DFT results

When PdAg8Au3 (space group P2/m) is calculated with DFT (r2SCAN), the resistivity–mean free path product along the worst axis is 12.9 ×10⁻¹⁶ Ω m².
When Y4GePTe2 (space group P2/m) is calculated with r²SCAN+rVV10, the resistivity–mean free path product along the worst axis is 35.5 ×10⁻¹⁶ Ω m².
We ran DFT (r2SCAN) on Pt2In2O7 (space group Fd-3m) and found that its Pugh's ratio B/G is 2.02, its P-wave velocity V_P is 6.15 km/s, its S-wave velocity V_S is 3.36 km/s, its Debye velocity is 3.75 km/s, its Debye temperature is 497 K and its minimum lattice thermal conductivity is 1.4 W m-1 K-1.
When Y3CuAg (space group Cmcm) is calculated with DFT (r2SCAN), the elastic modulus c44 is 35.3 GPa, the elastic modulus c55 is 32.7 GPa and the elastic modulus c66 is 35.1 GPa.
When CsMoCl6 (space group R3m) is calculated with r²SCAN+U+rVV10, the conduction-band density-of-states effective mass is 5.4 m₀, the effective density of states in the conduction band at 300 K is 3.1e+20 cm^-3, the energy separation to the next conduction band of the same spin is 0.00 eV, the energy distance to the bottom of the conduction band of opposite spin is 0.70 eV, the effective mass of a hole (m*_h) is 8.4 m₀ and the density of states effective mass of holes is 9.5 m₀.
When TbMoO4Br (space group P-1) is calculated with DFT (r2SCAN), the conduction-band density-of-states effective mass is 1.6 m₀, the effective density of states in the conduction band at 300 K is 5e+19 cm^-3, the CB1–CB2 separation is 0.24 eV, the effective mass of a hole (m*_h) is 1.2 m₀, the density of states effective mass of holes is 5.4 m₀ and the effective density of states at the valence band edge at 300 K is 3.2e+20 cm^-3.
We ran hybrid DFT (HSE06) on Tb2Cu(SO4)2(OH)4 (space group P21/c) (remark: 4f levels left out) and found that its computed E_g is 4.44 eV.
When WMo (space group Cmmm) is calculated with DFT (r2SCAN), the W–Mo nearest-neighbor distance is 2.74 Å.
When Sc4PtAg2In (space group R-3m) is calculated with DFT (r2SCAN), the ratio of absorption cross-section to particle volume for a small sphere suspended in water at wavelengths of 400 to 700 nm is 22 μm²/μm³ and the ratio of absorption cross-section to particle volume for a small sphere suspended in water at wavelengths of 700 to 1350 nm is 8.8 μm²/μm³.
When Ti4CrSb2 (space group I4/mcm) is calculated with DFT (r2SCAN), the unsigned quadrupole coupling constant (QCC) of Cr is 6.84 MHz, the highest nuclear quadrupole resonance frequency of chromium is 3.42 MHz, the V_zz at the Sb nucleus is 11.1 ×10²¹ V/m², the EFG asymmetry (Sb) is 0.22, the unsigned quadrupole coupling constant (QCC) of Sb is 146 MHz and the highest nuclear quadrupole resonance frequency of antimony is 43.5 MHz.
We ran DFT (r2SCAN) on the 193Ir Mössbauer parameters of Ca2IrPt3Si4 (space group P-4m2) and found that its Ir isomer shift δ (vs. Ir metal) is -0.23 mm/s.
When Na3MnCr3Se8 (space group R-3m) is calculated with DFT (r2SCAN), the saturation magnetization is 0.43 T.
When Ti2CN (space group P4/mmm) is calculated with DFT (r2SCAN), the ratio of absorption cross-section to particle volume for a small sphere suspended in water at wavelengths of 400 to 700 nm is 15 μm²/μm³ and the ratio of absorption cross-section to particle volume for a small sphere suspended in water at wavelengths of 700 to 1350 nm is 12 μm²/μm³.
When Mg2Au3Zn4 (space group C2/m) is calculated with DFT (r2SCAN), the absorptive part of the interband relative permittivity at 3 eV is 10 and the absorptive part of the interband relative permittivity at 5 eV is 3.3.
When RbAc2AlS5 (space group I4/mcm) is calculated with r²SCAN+rVV10, the average net Bader charge per Rb atom is 0.82 e, the average net Bader charge per Al atom is 2.36 e, the average net Bader charge per Ac atom is 2.08 e and the average net Bader charge per S atom is -1.47 e.
When Sr2PtAuP2 (space group P-6m2) is calculated with DFT (r2SCAN), the bulk elastic modulus is 81 GPa.
When Nb3V3Pt2 (space group R32) is calculated with DFT (r2SCAN), the saturation magnetization is 0.071 T and the degree of spin polarisation at the Fermi energy is 28 %.
When CsZnGaAs2 (space group C2/m) is calculated with r²SCAN+rVV10, the ΔE_hull is 54 meV atom⁻¹, the cohesive energy E_c is 2.81 eV atom⁻¹ and the crystal density is 5.01 g/cm^3.
When Rb2ZrBr4Cl2 (space group I4/mmm) is calculated with r²SCAN+rVV10, the ΔE_hull is 2 meV atom⁻¹, the cohesive energy E_c is 3.82 eV atom⁻¹ and the crystal density is 3.82 g/cm^3.
We ran r²SCAN+rVV10 on RbLa2Br7 (space group Cmmm) and found that its V/N is 39.8 Å³ per atom.
We ran DFT (r2SCAN) on Sc3Rh5 (space group Cmmm) and found that its formation energy is -0.82 eV atom⁻¹.
We ran DFT (r2SCAN) on ordered Mg2.5Zn0.5Sn2 (space group P4/mmm) and found that its absorptive part of the interband relative permittivity at 0.5 eV is 94, its absorptive part of the interband relative permittivity at 0.75 eV is 26, its absorptive part of the interband relative permittivity at 1 eV is 9.4, its absorptive part of the interband relative permittivity at 1.25 eV is 7.4, its absorptive part of the interband relative permittivity at 1.5 eV is 7.6 and its absorptive part of the interband relative permittivity at 2 eV is 9.1.
We ran DFT (r2SCAN) on VW3Cr4 (space group P4/mmm) and found that its real part of the dielectric constant at a wavelength of 633 nm is 5.6 and its imaginary part of the relative permittivity at 633 nm is 36.
When Ir5CuAl4 (space group P4/mmm) is calculated with DFT (r2SCAN), the bulk elastic modulus is 251 GPa.